DFT results

Task: estimate the scalar-relativistic Hartree-Fock result for an isolated pair of neutral Hf and Pb atoms (lowest electronic state found, head-on collision, by centre-of-mass energy) (remark: not checked against measurements; lacks spin-orbit coupling, which matters here).
Answer: distance of closest approach (at 1 eV) 2.314 Å, distance of closest approach (at 3 eV) 2.184 Å, distance of closest approach (at 10 eV) 1.905 Å, distance of closest approach (at 30 eV) 1.613 Å and distance of closest approach (at 100 eV) 1.295 Å

Task: estimate the scalar-relativistic MP2 result for an isolated neutral Ba–Pb atom pair (lowest state found, head-on (180° c.m. scattering), c.m. energies) (remark: not checked against measurements).
Answer: distance of closest approach (at 300 eV) 1.063 Å and distance of closest approach (at 3000 eV) 0.583 Å

Q: What does scalar-relativistic ωB97M-V give for an isolated pair of neutral Na and Se atoms (lowest electronic state found, head-on collision, by centre-of-mass energy) (remark: not checked against measurements)?
A: The distance of closest approach (at 1000 eV) is 0.454 Å and the distance of closest approach (at 3000 eV) is 0.2992 Å.

Q: What does scalar-relativistic ωB97M-V give for an isolated neutral N–Mn atom pair (lowest state found, head-on (180° c.m. scattering), c.m. energies) (remark: not checked against measurements)?
A: The distance of closest approach (at 1 eV) is 1.269 Å, the distance of closest approach (at 3 eV) is 1.197 Å, the distance of closest approach (at 10 eV) is 1.066 Å, the distance of closest approach (at 30 eV) is 0.902 Å, the distance of closest approach (at 100 eV) is 0.709 Å and the distance of closest approach (at 300 eV) is 0.539 Å.